{"formula": "a shorted capacitor of tetragonal (P4mm) PbTiO3 (001) between Rh(001) electrodes", "case": "16 cation planes thick, ending in TiO2 below and PbO above, fcc Rh strained to fit the film, abrupt single-domain model, polarized away from the top interface, at the interface that the polarization points toward", "xc": "r²SCAN+rVV10", "remark": "not checked against measurements", "density of atomic contacts across the interface between film-side O and electrode-side Rh [per nm²]": 13.3, "minimum d(O–Rh) across the interface (film O, electrode Rh) [Å]": 2.11, "mean interfacial bond length between film O and electrode Rh [Å]": 2.11, "density of atomic contacts across the interface between film-side Ti and electrode-side Rh [per nm²]": 26.6, "minimum d(Ti–Rh) across the interface (film Ti, electrode Rh) [Å]": 2.72, "mean interfacial bond length between film Ti and electrode Rh [Å]": 2.72}